Simulation summary

Calculations on a neutral vacancy on the In sublattice (V(In)) in tetragonal Ag9 Ga1 In2 (space group P4/mmm) (24-site supercell, all Δμ = 0 relative to the elemental phases) with SCAN+rVV10 (remark: doubtful: it includes the strain energy of another functional's geometry) yield a formation energy of 1.1 eV. With WC, we obtain for neutral interstitial H (H(i)) in tetragonal Ge2 Nb2 Sc1 Y1 (space group P4mm) (supercell of 24 atoms) a density of states within about 0.4 eV of the Fermi level of 0.699 states/eV per atom. With r²SCAN, we obtain for neutral Pt on the Cu site (Pt(Cu)) (next to 3 Cu and 5 Pt) in orthorhombic Cu5 Pt5 Y2 (space group Pmmm) (24-site supercell, all Δμ = 0 relative to the elemental phases) a formation energy of -0.4 eV. With optB86b-vdW, we obtain for Cd incorporated on the Al sublattice (Cd(Al)) (site 1 of 2) in orthorhombic Al3 Ga2 In2 Sb7 (space group Imm2) (1 in every 6 substituted) (remark: doubtful: it includes the strain energy of another functional's geometry) a substitution energy of 0.7 eV. Calculations on a neutral vacancy on the Zr sublattice (V(Zr)) in cubic Cd1 F6 Zr1 (space group Fm-3m) (32-site supercell, all Δμ = 0 relative to the elemental phases) with SevenNet-0 (machine-learned potential) yield a formation energy of 22.5 eV. With HISS, we obtain for orthorhombic Ag3 Ga2 Sc2 (space group Cmmm) a calculated band gap of 0.0 eV. With r²SCAN, we obtain for Pt substituting for P in CuPN2 (space group I-42d) (1 in 8) a lattice constant a of 4.475 Å, a lattice constant c of 7.938 Å, a mean distance from the doped site to its 4 nearest neighbours of 2.020 Å and a change in volume per atom of 3.881 %. With r2SCAN+SOC, we obtain for orthorhombic Au3 Pt4 Zn1 (space group Fmm2) a formation energy of -0.1 eV/atom. Calculations on N incorporated on the S sublattice (N(S)) (site 3 of 4) in triclinic Li1 Mo1 S2 (space group P-1) (1 in every 24 substituted) with r²SCAN yield a substitution energy of 2.0 eV. Calculations on hexagonal Li1 Pb1 Yb1 (space group P-6m2) with LDA (remark: doubtful: it includes the strain energy of another functional's geometry) yield a formation energy of -0.5 eV/atom. With HSE12s, we obtain for the (100) surface of MnPt7Si2 (space group I4/mmm) (5.9 Å film) (remark: not the ground state) a magnetic moment of 0.5 μB/atom. Calculations on AsP (space group P21/m) with r2SCAN+D4 yield a formation energy of 0.1 eV/atom. With GGA-PBEsol, we obtain for Mo incorporated on the Fe sublattice (Mo(Fe)) in rhombohedral Fe3 Mn1 Si4 (space group R3) (1 in every 12 substituted) a density of states within about 0.4 eV of the Fermi level of 0.849 states/eV per atom, a spin polarisation near the Fermi level of -0.45 %, a net spin moment of the cell of 0.231 μB and a largest spin moment on one atom of 0.076 μB. With MVS, we obtain for neutral Ru on the Ag site (Ru(Ag)) in tetragonal Ag1 Al1 Ru1 Ti1 (space group I-4m2) (supercell of 36 atoms) a density of states within about 0.4 eV of the Fermi level of 0.533 states/eV per atom. Calculations on Ga substituting for Pb in Pb2CdS2Se (space group I4/mmm) (1 in 10) with GGA-PBEsol yield a density of states within about 0.4 eV of the Fermi level of 0.157 states/eV per atom. Calculations on a tetragonal Ge2 Mg3(100) slab (space group P43212) (8.0 Å thick) with r2SCAN+SOC yield a density of states within about 0.2 eV of the Fermi level of 0.142 states/eV per atom.